Simulation summary

wurtzite-derived cadmium germanium nitride / r2SCAN / volume: 13.1 A^3/atom
wurtzite magnesium selenide (P63mc), substitutional iodine impurity at the selenium site (I(Se)), 1 out of 36 / vdW-DF-C09 (remark: doubtful: it includes the strain energy of another functional's geometry) / substitutional energy: 1.71 eV
Mg4IrRh3 (R-3m) / PBEsol / elastic stiffness c33: 253.1 GPa / elastic stiffness c44: 55.76 GPa / Voigt-Reuss-Hill Poisson ratio ν_VRH: 0.295 / longitudinal wave speed c_L in a polycrystal: 5.093 km s⁻¹ / transverse elastic wave velocity in the polycrystal: 2.745 km s⁻¹ / elastic-constant Debye temperature T_D: 372.8 K
Pt2Ge (P31m), Ru substituting for Pt (11-fold site), 1 in 18 / BEEF-vdW (remark: doubtful: it includes the strain energy of another functional's geometry) / substitutional energy: 0.90 eV